formula  symmetry  system  method  remark  surface energy [J/m²]
Co2GaGe2 (0001) surface  P-3m1  4.7 Å film  MACE-MPA-0 (machine-learned potential)  -  1.02
BaAg2In2 (100) surface  P4/nmm  7.2 Å film  PBEsol  doubtful: the cells may differ in a second way, such as a distortion that only some of them made, so their differences needn't come from the stated change  0.73
LaCN2F (110) surface  P21/m  12.6 Å film  SCAN+rVV10  doubtful: it includes the strain energy of another functional's geometry  0.71
ordered Cs0.6Rb0.4I (100) surface  C2/m  15.3 Å film  HISS  doubtful: it includes the strain energy of another functional's geometry  0.21
Ca3Ag2F8  P2/m  (100) surface, 20.0 Å film  OFR2  doubtful: it includes the strain energy of another functional's geometry  0.30
Y3Ag2Al (10-10) surface  P-3m1  8.7 Å film  TM  doubtful: it includes the strain energy of another functional's geometry  1.36
TaVSi (100) surface  P4/nmm  12.3 Å film  PET-OMat-S (machine-learned potential)  -  2.73
MnGaAl2  I4/mmm  (100) surface, 3.7 Å film  PBEsol  -  1.49
Ag2InBS4  I-4  (100) surface, 5.5 Å film  r²SCAN+D4  -  0.60
KBiSSe (11-20) surface  R3m  6.2 Å film  LDA  doubtful: it includes the strain energy of another functional's geometry  0.63
magnesium metavanadate (001) surface  C2/c  5.4 Å film  r²SCAN+rVV10  -  0.90
copper germanate (010) surface  P21/c  10.1 Å film  HSE06  doubtful: two programs disagree under PBEsol  1.17
ScNi2Sb (10-10) surface  P63/mmc  7.2 Å film  LDA  doubtful: it includes the strain energy of another functional's geometry  1.97
BaSr3Zn2  P4mm  (110) surface, 8.3 Å film  HISS  doubtful: it includes the strain energy of another functional's geometry  0.43
L12 titanium trialuminide (111) surface  -  11.4 Å film  r²SCAN  -  1.09
UNi2As2 (100) surface  P4/nmm  4.1 Å film  MACE-MPA-0 (machine-learned potential)  -  0.73
CdSb2 (0001) surface  P-3m1  21.9 Å film  r²SCAN  -  0.82
VCu2 (101) surface  I4/mmm  9.8 Å film  AM05  doubtful: it includes the strain energy of another functional's geometry  2.64
Ti4FeRh (110) surface  P4/mmm  4.2 Å film  r²SCAN+rVV10  -  2.41
TaPd2 (010) surface  Immm  7.7 Å film  HSE06  doubtful: it includes the strain energy of another functional's geometry  2.57
CsZnBr3 (001) surface  C2/m  5.8 Å film  PET-MAD-S 1.6 (machine-learned potential)  -  0.08
ZrV2Ga4 (101) surface  I4/mmm  4.0 Å film  LDA  doubtful: it includes the strain energy of another functional's geometry  1.74
TiNbMo2N4 (11-20) surface  P-6m2  7.1 Å film  r²SCAN  -  2.71
ordered ScSe0.5S0.5 (11-20) surface  P63/mmc  9.2 Å film  HSE06  doubtful: it includes the strain energy of another functional's geometry  1.06